Computed values

When the reaction C4H12NSi* + H2 → C4H13NSi + H* at a full inhibitor layer of bis(dimethylamino)dimethylsilane (bound by SiMe2(NMe2)2 + H* → SiC4H12N* + C2H7N; 2.0 per nm²) on β-Si₃N₄(0001) slab carrying 6.0 OH and 6.0 NH surface groups per nm² (1.50 nm² supercell, gas pressure 10 Pa) is calculated with transition-state theory on optB88-vdW//r2SCAN+rVV10 (remark: r2SCAN+rVV10 missed its lab check on layers' densities and losses; the slab has a lower form), the log10 of the net rate per site in s⁻¹ at 150 °C, ignoring competing reactions is -28.3, the log10 of the net rate per site in s⁻¹ at 250 °C, ignoring competing reactions is -22.3, the log10 of the net rate per site in s⁻¹ at 350 °C, ignoring competing reactions is -18.3 and the log10 of the net rate per site in s⁻¹ at 450 °C, ignoring competing reactions is -15.4. We ran transition-state theory on HSE06-D3(BJ)//r2SCAN+rVV10 on the reaction O-H* + Mo(PhEt)2 → O-Mo(PhEt)(PhEt·H)* (Mo(PhEt)2 = bis(ethylbenzene)molybdenum) on amorphous SiO₂ surface with an OH density of 4.1 nm⁻² (1.45 nm² supercell, gas pressure 10 Pa) (remark: r2SCAN+rVV10 missed its lab check on sticking probabilities; a lower path may exist; an approximate top, which may be no true saddle; one patch of a glass that a learned potential made; the product can fall back, so it assumes a further step that takes 1 s; the slab has a lower form) and found that its log10 of the net rate per site in s⁻¹ at 150 °C, ignoring competing reactions is -4.4, its log10 of the net rate per site in s⁻¹ at 250 °C, ignoring competing reactions is -6.4, its log10 of the net rate per site in s⁻¹ at 350 °C, ignoring competing reactions is -7.9 and its log10 of the net rate per site in s⁻¹ at 450 °C, ignoring competing reactions is -8.9.